First-principles data

The reaction H2S(g) → SH* + H* (dissociative adsorption; SH goes to the Si adatom and H to the Si rest atom) at an adatom and the nearest rest atom (bare Si and bare Si) on clean silicon (111) surface with a 2×2 array of adatoms (1.54 nm² cell) was studied in transition-state theory on rev-vdW-DF2//r2SCAN+rVV10 (remark: r2SCAN+rVV10 missed its lab check on barriers), where its log10 of the reaction rate per free site in s⁻¹ from the gas at 1 Torr and 400 °C equals 4.3, its log10 of the reaction rate per free site in s⁻¹ from the gas at 1 Torr and 600 °C equals 3.8, its log10 of the reaction rate per free site in s⁻¹ from the gas at 1 Torr and 800 °C equals 3.6 and its log10 of the reaction rate per free site in s⁻¹ from the gas at 1 Torr and 1000 °C equals 3.4.